With r²SCAN, we obtain for CdAl4As4S (Cm, no. 8) a density of 3.94 g/cm³, an energy above competing phases of 57 meV/atom and a cohesive energy of 3.61 eV/atom. With at 0 K, r2SCAN+rVV10, we obtain for MgCd2Te3 (Imm2, no. 44) a largest clamped Pockels coefficient r of 5.16 pm/V, a largest clamped n³r of 84.9 pm/V and a clamped n³r over the permittivity along the field in the best direction of 9.23 pm/V.